Simulation summary

optB88-vdW gives tungsten zirconium silicide (W3ZrSi5) [Cm] an energy of formation of -0.1 eV/atom.

revPBE gives PbSnSbBi [R3m] an energy of formation of 0.1 eV/atom.

PET-MAD-S 1.6+D3(BJ) (machine-learned potential) gives Rb2BrI [P4/mmm] an energy of formation of -2.0 eV/atom.

SevenNet-0 (machine-learned potential) predicts that scandium lutetium oxide (ScLuO3) [P-3m1] has an energy of formation of -3.5 eV/atom.

LDA predicts that Cd2Sb2Te5 [P-3m1] has an energy of formation of -0.2 eV/atom.

PET-OMAD-S+D3(BJ) (machine-learned potential) predicts that Al4Te2SeS [P3m1] has an energy of formation of -0.4 eV/atom.

GGA-PBEsol predicts that a 2D sheet of TiSSe has an energy of formation of -1.2 eV/atom.

SevenNet-l3i5 (machine-learned potential) predicts that disodium disilicate [P4/mmm] has an energy of formation of -2.2 eV/atom. Measurements on Na2Si2O5 (SOL-A) find a formation enthalpy of -590.36 kcal/mol (298 K).

PET-OMAD-S (machine-learned potential) gives W3Al intermetallic [Pm-3n] an energy of formation of 0.0 eV/atom.

PW91 gives Ti3Ni5 intermetallic [Im-3m] (remark: doubtful: it includes the strain energy of another functional's geometry) an energy of formation of -0.3 eV/atom.

GGA-PBE predicts that Ge2ZrTiO6 [P4/mmm] has an energy of formation of -2.0 eV/atom.

SevenNet-0 (machine-learned potential) predicts that HfMnW [Imma] has an energy of formation of -0.2 eV/atom.